4H-carborundum, H–Cl complex (H$_{i}$–Cl$_{C}$), 4H polytype, charge -1, spin 1/2, on the hexagonal site of C, about C1 symmetry, nucleus: H with 1 Si at 1.49 Å, part of the defect, 5.26 Å from the atom with the most spin; DFT-HSE06; A$_{iso}$(¹H) -0.22 MHz; electron–nuclear dipolar coupling A$_{dip}$ of ¹H (A∥ = A$_{iso}$ + 2A_dip) 0.28 MHz; N↑ − N↓ in the atom's Voronoi cell 0.000 electrons